Simulation summary

* wurtzite GaN (P63mc), Li on Ga's site next to Si on Ga's site, charge +1, spin 1, about C1 symmetry, nucleus: Ga with 4 N at 1.92 to 1.95 Å, 1.95 Å from the atom with the most spin: r2SCAN on HSE06 geometries quadrupole coupling eQVzz/h of ⁶⁹Ga 11.3 MHz, net spin on the atom (in its Voronoi cell) -0.007 electrons